DFT results

amorphous In-Ga-Zn-O (In:Ga:Zn = 3:1:1), O atom (bonded to 4 In at 2.12 to 2.35 Å), sample 2, generated by quenching, no defect introduced by r²SCAN (remark: such values missed their lab check; a learned potential made the glass) -> quadrupole coupling C_Q of ¹⁷O 1.30 MHz, field-gradient asymmetry η 0.24
gas-phase ion-pair formation e⁻ + WF5(OiPr) → WF4(OiPr)⁺ + F⁻ + e⁻ by B2GP-PLYP-D3(BJ)//ωB97X-D3(BJ) (remark: not checked against measurements) -> thermochemical threshold energy at 0 K 9.11 eV
alpha-alumina, As interstitial (As<sub>i</sub>), direction-averaged, q = +3, n<sub>def</sub> = 1e20 cm⁻³, carrier-phonon scattering not included by PBEsol (partly with r2SCAN force constants) + T-matrix and Boltzmann transport (remark: the same calculation in r2SCAN missed its lab check on dopants that give free carriers; the defect's scattering is probably a little low) -> reduction of the lattice thermal conductivity at 300 K 34 %, added thermal resistivity at 300 K 14 m K/kW
Cu [Fm-3m], step along [1-10] on the (110) surface, unreconstructed, one layer high, from the vicinal (9 9 -1) surface with terraces 16.1 Å wide, mean over the Cu atoms with 11 neighbours within 3.03 Å by PBEsol -> outward displacement from the bulk site (normal to the vicinal surface) 0.04 Å, mean change in its bond lengths from the bulk -0.4 %, centre of its occupied d states (relative to the Fermi level) -2.81 eV
the first transition state in the aqueous cleavage of the Si-Si bond of Si(GeH3)(SiH3)(OH)-SiH3 (a cluster model of SiGe) by water, 3 further explicit waters, in pure water, direct path with no adduct; at this point: Si-O forms, Si-Si breaks and H transfer by ωB97M-V/SMD//B3LYP-D4 -> Si-Si Wiberg bond order (bond to the leaving group) 0.10, intrinsic atomic orbital charge on the central Si 1.05 e, intrinsic atomic orbital charge on the leaving Si -0.28 e, Si-O Wiberg bond order (forming bond) 0.70
diffusion of the Si self-interstitial along the (211) twin boundary in C11b WSi2 by r²SCAN (remark: not checked against measurements) -> migration barrier (along [1-20]) 0.97 eV, migration barrier (along [21-5]) 0.97 eV, migration barrier in the easiest direction minus the bulk's 0.53 eV, migration barrier in the easiest direction minus the bulk's, plus the segregation energy -3.97 eV
bixbyite In2O3 [Ia-3], Ti on In's site next to a vacancy of In, charge -1, spin 1/2, on the In site with 6 O at a mean 2.18 Å and the In site with 6 O at a mean 2.19 Å, about C1 symmetry, nucleus: O with 3 In at 2.20 to 2.27 Å, with the most spin by PBEsol on HSE06 geometries (remark: this charge is never the stable one) -> isotropic ¹⁷O hyperfine coupling a -24.2 MHz, axial ¹⁷O hyperfine coupling b (A∥ = a + 2b) -85.4 MHz, quadrupole coupling eQVzz/h of ¹⁷O -8.02 MHz, net spin on the atom (in its Voronoi cell) 0.593 electrons
amorphous form of Ga<sub>2</sub>O<sub>3</sub>, O atom (bonded to 3 Ga; 3.70 Å from the defect) at interstitial H (charge +1; as a hydroxyl; nearest metals Ga at 2.4 Å, Ga at 2.5 Å, Ga at 2.5 Å, Ga at 2.7 Å and Ga at 2.8 Å) by LAK on r2SCAN geometries (remark: such values missed their lab check; a learned potential made the glass) -> quadrupole coupling C_Q of ¹⁷O 2.52 MHz
titanium nitride [No. 225], one-dimensional strain normal to (111), laterally clamped by r²SCAN (remark: past the first instability in r2SCAN) -> lowest phonon frequency (over a small supercell's wavevectors without the translations, negative if imaginary, at 15% tensile strain) -2.56 THz, lowest phonon frequency (over a small supercell's wavevectors without the translations, negative if imaginary, at 24% tensile strain) -7.12 THz, lowest phonon frequency (over a small supercell's wavevectors without the translations, negative if imaginary, at 36% tensile strain) -13.70 THz
F segregated at the Σ5 (210)[001] symmetric tilt grain boundary in bcc Mo, 1 solute atom per 0.89 nm² by PBEsol (remark: the same calculation in r2SCAN missed its lab check) -> segregation energy from a substitutional site in bulk Mo (negative if bound) (most stable site) -2.51 eV
amorphous SiO2 with 4.1 OH per nm², reaction [C4H7O2]* + HfCp(NMe2)3 → NMe2* + [C4H7O2]Hf(C5H5)(NMe2)2 (HfCp(NMe2)3 = (cyclopentadienyl)tris(dimethylamido)hafnium) at a full inhibitor layer of butanoic acid (bound by nPrCOOH + OH* → C4H7O2* + H2O; 3.4 per nm²), 1.45 nm² cell, gas at 10 Pa by transition-state theory on rev-vdW-DF2//r2SCAN+rVV10 (remark: not checked against measurements; from a constrained structure, not a true saddle; one patch of a glass that a learned potential made; the slab has a lower form; with estimated vibrations) -> log10 of the rate constant of the reaction from the adsorbed state in s⁻¹ (250 °C) -12.7
nitrogen substituting for oxygen in amorphous InGaZnO<sub>4</sub>, local environment of the original O: three In–O bonds (2.06, 2.21, 2.24 Å), one Zn–O bond (2.16 Å) by DD-PBE0 (remark: a learned potential made the glass; not checked against measurements, and a related check on crystals missed; one site in one model; includes a lasting rearrangement of the glass) -> reaction energy of filling the O vacancy (negative if favourable) (from ½N2, charge 0 when empty and -1 when filled, Fermi level at the conduction band minimum) 0.19 eV, reaction energy of filling the O vacancy (negative if favourable) (from ½N2, charge +2 when empty and -1 when filled, Fermi level at the conduction band minimum) -1.65 eV
zinc blende Al0.67Sc0.33N with Zn on 18.8% of the cation sites and compensating vacancies on 6.25% of the N sites, stress-free, one quasi-random Al23Sc16Zn9N45 cell by r2SCAN+rVV10 -> volume per cation site 24.29 Å³
reaction Ru(Me-amd)2* + O* → Ru(CH3NC(CH3)NCH2)(Me-amd)* + OH* on Ru(10-11), Me-amd: N,N'-dimethylacetamidinate by harmonic transition-state theory on r2SCAN+rVV10//rev-vdW-DF2 (remark: the same calculation in rev-vdW-DF2 missed its lab check on barriers) -> log10 of the forward rate constant in s⁻¹ (200 °C, per site at unit coverages) 0.7, log10 of the forward rate constant in s⁻¹ (300 °C, per site at unit coverages) 2.8, log10 of the forward rate constant in s⁻¹ (400 °C, per site at unit coverages) 4.3, log10 of the backward rate constant in s⁻¹ (300 °C, per site at unit coverages) 3.6
titanium disilicide [No. 70], C atoms randomly occupying interstitial sites, c = 11.9/100 per lattice site by PBEsol (remark: a cell changed shape, which a film might not allow) -> root-mean-square displacement of the atoms from their lattice sites 0.23 Å, largest principal strain against the perfect crystal at equal volume (in any cell, uncertain by up to 2 points) 6.3 %, mean number of Si neighbors of an interstitial 3.9, mean number of Ti neighbors of an interstitial 1.2
OH-terminated amorphous Ta<sub>2</sub>O<sub>5</sub> (4.7 OH nm⁻²), reaction Hf(OiPr)4 → Hf(OiPr)3* + OiPr* (Hf(OiPr)4 = tetraisopropoxohafnium), simulation cell cross-section 1.27 nm² by r2SCAN+rVV10 (remark: this method missed its lab check on barriers; crowded by its periodic images; one patch of a glass that a learned potential made; the adsorbed molecule has a nearly broken bond; the saddle may be that of another motion; the slab has a lower form) -> activation barrier (from the adsorbed state) 1.08 eV